DFT results

Formula & Space group & Case & Method & Remark & Result \\
\hline
Zn$_{2}$Sn$_{2}$PBiSb$_{2}$ & C2, monoclinic & - & DFT-PBEsol & - & DOS near E$_{F}$ (about ±0.4 eV) 0.077 states/eV per atom; formation energy referenced to the C2 phases of Zn$_{2}$Sn$_{2}$PSb$_{3}$ and Zn$_{2}$Sn$_{2}$PBi$_{3}$ -2.315 meV per atom \\
Yb$_{2}$CoNi$_{3}$Si$_{4}$ & C222, orthorhombic & - & TM & 4f moments left out & DOS near E$_{F}$ (about ±0.4 eV) 0.584 states/eV per atom; spin polarisation near the Fermi level 6.48 %; maximum local spin moment 0.545 Bohr magnetons \\
Au$_{8}$Al$_{3}$ & R$\bar{3}$c, rhombohedral & Ge$_{\mathrm{Al}}$ center (site 3 of 3), 1 in 12 & vdW-DF-cx & - & DOS near E$_{F}$ (about ±0.4 eV) 0.215 states/eV per atom \\
perovskite-type TbRh3B & - & neutral Tb vacancy, 35-atom cell & DFT-PBEsol & - & DOS near E$_{F}$ (about ±0.4 eV) 1.762 states/eV per atom; spin polarisation near the Fermi level -67.21 %; total magnetization of the cell 39.64 Bohr magnetons; maximum local spin moment 6.054 Bohr magnetons \\
Mn$_{2}$Pd$_{9}$Ag & P4/mmm, tetragonal & - & DFT-r2SCAN & - & DOS near E$_{F}$ (about ±0.4 eV) 0.732 states/eV per atom; spin polarisation near the Fermi level -21.20 %; maximum local spin moment 4.279 Bohr magnetons \\
HfPd$_{2}$In & P4/mmm, tetragonal & under +1.6% of biaxial strain in the (001) plane (on the ordered crystal's own axes) & DFT-HSE06 & - & DOS near E$_{F}$ (about ±0.4 eV) 0.380 states/eV per atom \\
Pd$_{13}$In$_{3}$ & Amm2, orthorhombic & - & DFT-HSE06 & - & DOS near E$_{F}$ (about ±0.4 eV) 0.476 states/eV per atom \\
Ti4As3 & I-43d & Mn substituting for Ti, 1 in 16 & DFT-HSE06 & - & DOS near E$_{F}$ (about ±0.4 eV) 0.324 states/eV per atom; spin polarisation near the Fermi level -3.48 %; total magnetization of the cell 5.061 Bohr magnetons; maximum local spin moment 4.154 Bohr magnetons \\
CaCuO2 & P4/mmm & N substituting for O, 1 in 16 & DFT-PBEsol & - & DOS near E$_{F}$ (about ±0.4 eV) 0.321 states/eV per atom \\
AuSb$_{4}$Te$_{7}$ & P$\bar{3}$m1, trigonal & Pb$_{\mathrm{Sb}}$ center (site 2 of 2), 1 in 12 & rVV10 & - & DOS near E$_{F}$ (about ±0.4 eV) 0.458 states/eV per atom \\
Zr$_{8}$CuNiGa$_{2}$ & P422, tetragonal & - & DFT-PBEsol & - & DOS near E$_{F}$ (about ±0.4 eV) 1.214 states/eV per atom; highest Γ-point phonon frequency of the simulation cell 243.9 cm⁻¹; formation energy referenced to the P4/mcc phases of Zr$_{4}$NiGa and Zr$_{4}$CuGa 3.801 meV per atom \\
HfMoSn$_{3}$Se$_{10}$ & Cm, monoclinic & - & r2SCAN+rVV10+SOC & - & DOS near E$_{F}$ (about ±0.4 eV) 0.299 states/eV per atom \\
SrRuO3 & C2221 & K substituting for Sr (10-fold site), 1 in 8 & DFT-HSE06 & doubtful: the cell isn't fully relaxed & DOS near E$_{F}$ (about ±0.4 eV) 0.230 states/eV per atom \\
La$_{5}$Ru$_{2}$ & P$\bar{1}$, triclinic & Au$_{\mathrm{Ru}}$ center, 1 in 8 & DFT-PBEsol & - & DOS near E$_{F}$ (about ±0.4 eV) 1.040 states/eV per atom \\
FeSi2 & P4/mmm & - & DFT-PBEsol & - & DOS near E$_{F}$ (about ±0.4 eV) 0.409 states/eV per atom \\
anti-NiAs-type NbN & - & Ti$_{\mathrm{Nb}}$ center, 1 in 18 & OFR2 & - & DOS near E$_{F}$ (about ±0.4 eV) 0.247 states/eV per atom \\